DFT results

the tantalum molybdenum nitride TaMo₇N₁₂ (space group Cm, No. 8) was studied in r2SCAN meta-GGA, where its net spin moment equals 0.0 μB per atom.
BaBrF₄La (space group R3m, No. 160) was studied in r²SCAN+D3, where its net spin moment equals 0.0 μB per atom.
Within HSE06+D3, the magnesium indium selenide MgIn₂Se₄ (space group Imma, No. 74) is found to have a net spin moment of 0.0 μB per atom.
Within r2SCAN meta-GGA, F₄H₃K (space group R3, No. 146) is found to have a net spin moment of 0.0 μB per atom.
the tungsten aluminum boride W₂AlB₂ (space group P4/mbm, No. 127) was studied in r2SCAN meta-GGA, where its net spin moment equals 0.0 μB per atom.
delta-AuSn was studied in r2SCAN meta-GGA, where its net spin moment equals 0.0 μB per atom.
Within r²SCAN+rVV10, FeNbSb half-Heusler is found to have a net spin moment of 0.0 μB per atom.
the barium gallium hydride BaGa₂H₂ (space group P-3m1, No. 164) was studied in r²SCAN+rVV10, where its net spin moment equals 0.0 μB per atom.
Within r2SCAN meta-GGA, NaLi3H4 (space group Cmmm) is found to have a net spin moment of 0.0 μB per atom.
Ni4PbSn (space group I4/mmm) was studied in r2SCAN meta-GGA (remark: the magnetic order is undecided), where its net spin moment equals 0.1 μB per atom.
the thallium molybdenum sulfide Tl₂MoS₄ (space group I-42m, No. 121) was studied in r²SCAN+rVV10, where its net spin moment equals 0.0 μB per atom.
intermetallic RbLaPt₄ (space group R-3m, No. 166) was studied in r2SCAN meta-GGA, where its net spin moment equals 0.0 μB per atom.